Calculated properties

1. NH2/NH-terminated β-Si3N4(0001) (6.0 NH2 nm⁻², 6.0 NH nm⁻²), band of the wag of NH2 bonded to Hf and N (mixed with the N-N stretch of NH2 bonded to Hf and N; one mode per cell) at the reacting site after the step N-HfCl3* + N2H4 → N-HfCl2(NHNH2)* + HCl (earlier: HfCl4 binds at N-H and loses Cl as HCl), 1.5 nm² cell: r2SCAN+rVV10 (remark: such values missed their lab check in r2SCAN+rVV10; the product may have lower forms) harm. freq. 897 cm⁻¹, harmonic vibrational frequency upon H-to-D isotopic substitution 716 cm⁻¹
2. the gas-phase protolysis Sb(N(CH3)2)3 + CH3OH → Sb(N(CH3)2)2(CH3O) + HN(CH3)2: r2SCAN-D4//ωB97X-D3(BJ) (remark: the same calculation in ωB97M-V missed its lab check on activation energies) enthalpy of activation at 298 K (singlet pathway, from separated reactants) -3.8 kJ mol⁻¹